Computed values

crystal, symmetry, system, theory, remark, ionization potential [eV]
SnGeSTe, Cm, "(010) surface, 6.3 Å film", DFT-PBEsol, -, 4.72
rhombohedral WSSe, R3m, "isolated sheet, 2-layer stack", DFT (LDA), doubtful, 4.66